First-principles data

HSE06+D3(BJ) run on MoVTe4 in Cm, isolated sheet, 1-layer slab (remark: doubtful) finished: density of states within about 0.2 eV of the Fermi level = 0.254 states/eV per atom
mBEEF run on NbSe4 in P4/mcc finished: density of states within about 0.2 eV of the Fermi level = 0.239 states/eV per atom
DFT-HSE06 run on La4AuAg2Ga in R-3m, (10-10) surface plane, film 6.1 angstroms in thickness finished: density of states within about 0.2 eV of the Fermi level = 0.538 states/eV per atom
DFT-PBEsol run on Zr4ZnIn in C2/m, (010) surface, 7.8 Å film finished: density of states within about 0.2 eV of the Fermi level = 1.014 states/eV per atom
DFT-HSE06 run on Pd2AgSb, slab cut parallel to the (110) plane, approximately 9 Å thick, indexed in the ordered unit cell, with Au on the outermost Ag sites finished: density of states within about 0.2 eV of the Fermi level = 0.419 states/eV per atom
optB88-vdW run on Ti3Mo2Co in P4/mmm, (1 0 1) surface plane, film 11.6 angstroms in thickness finished: density of states within about 0.2 eV of the Fermi level = 1.222 states/eV per atom, largest spin moment on one atom = 0.013 μB
DFT-PBEsol run on Ca3Pt4Ga2 in C2/m, (0 0 1) surface plane, film 16.9 angstroms in thickness (remark: doubtful) finished: density of states within about 0.2 eV of the Fermi level = 0.432 states/eV per atom
GAM run on NiAlNO in P4/nmm finished: density of states within about 0.2 eV of the Fermi level = 0.476 states/eV per atom
DFT-r2SCAN run on Mg2Rh in I4/mmm, (110) surface, 4.5 Å film finished: density of states within about 0.2 eV of the Fermi level = 0.676 states/eV per atom
DFT (LDA) run on CrTiZrN3 in I4mm, (1 1 0) surface plane, film 8.7 angstroms in thickness finished: density of states within about 0.2 eV of the Fermi level = 0.283 states/eV per atom, spin polarisation near the Fermi level = -20.05 %, largest spin moment on one atom = 3.172 μB
DFT-r2SCAN run on Cr2Hf2C3 in C2/m finished: density of states within about 0.2 eV of the Fermi level = 0.567 states/eV per atom, shear modulus (Hill average) = 147.0 GPa, Young's modulus (Hill average) = 363.1 GPa, Poisson's ratio (Hill average) = 0.235, longitudinal speed of sound in a polycrystal = 6.450 km/s, transverse speed of sound in a polycrystal = 3.797 km/s
HSE12s run on RhPtPd4, (001) film, about 13 Å thick (on the ordered crystal's own axes), with Ni for the outermost Pd finished: density of states within about 0.2 eV of the Fermi level = 0.447 states/eV per atom, spin polarisation near the Fermi level = -54.81 %, largest spin moment on one atom = 1.819 μB
r2SCAN+SOC run on Ba2Sr6Au in Fm-3m, (1 1 1) surface plane, film 21.1 angstroms in thickness (remark: doubtful) finished: density of states within about 0.2 eV of the Fermi level = 1.267 states/eV per atom
DFT-r2SCAN run on Ir3Co, slab cut parallel to the (100) plane, approximately 8 Å thick, with Rh on the outermost Co sites finished: density of states within about 0.2 eV of the Fermi level = 1.220 states/eV per atom, spin polarisation near the Fermi level = -10.93 %, largest spin moment on one atom = 1.985 μB
DFT (LDA) run on Ti5Ir6Zn in Immm, (0 0 1) surface plane, film 12.3 angstroms in thickness finished: density of states within about 0.2 eV of the Fermi level = 0.825 states/eV per atom
MS0 run on Hf2TiSe4Te2 in C2/m, isolated sheet, 1-layer slab finished: density of states within about 0.2 eV of the Fermi level = 0.244 states/eV per atom
DFT-HSE06 run on La3Ni2Si3 in Cmcm, (0 1 0) surface plane, film 10.9 angstroms in thickness finished: density of states within about 0.2 eV of the Fermi level = 0.402 states/eV per atom
DFT-r2SCAN run on VAu in P21/m finished: density of states within about 0.2 eV of the Fermi level = 0.774 states/eV per atom, mean Fermi velocity = 3.245 10⁵ m/s, shear modulus (Hill average) = 16.36 GPa, Young's modulus (Hill average) = 47.56 GPa, Poisson's ratio (Hill average) = 0.453, longitudinal speed of sound in a polycrystal = 3.804 km/s
DFT-PBEsol run on Ca3CuN2O in P4/mmm finished: density of states within about 0.2 eV of the Fermi level = 0.527 states/eV per atom, shear modulus (Hill average) = 55.86 GPa, Young's modulus (Hill average) = 141.0 GPa, elastic constant C11 = 161.1 GPa, elastic constant C12 = 63.57 GPa, elastic constant C13 = 50.44 GPa
DFT-HSE06 run on ScTiPd2 in P4/mmm, (1 1 0) surface plane, film 4.5 angstroms in thickness (remark: doubtful) finished: density of states within about 0.2 eV of the Fermi level = 0.861 states/eV per atom
DFT (LDA) run on Hf2CoAu in P21/m, (1 0 0) surface plane, film 10.0 angstroms in thickness finished: density of states within about 0.2 eV of the Fermi level = 0.903 states/eV per atom
DFT-PBEsol run on Mn4CuO8 in C2/m, (1 0 0) surface plane, film 3.8 angstroms in thickness finished: density of states within about 0.2 eV of the Fermi level = 0.317 states/eV per atom, spin polarisation near the Fermi level = 99.55 %, largest spin moment on one atom = 2.795 μB
DFT-r2SCAN run on PdCu3 in I4/mmm, (100) surface, 9.2 Å film finished: density of states within about 0.2 eV of the Fermi level = 0.277 states/eV per atom
DFT (LDA) run on ZrRuCoGa in F-43m, (110) surface, 4.3 Å film finished: density of states within about 0.2 eV of the Fermi level = 0.977 states/eV per atom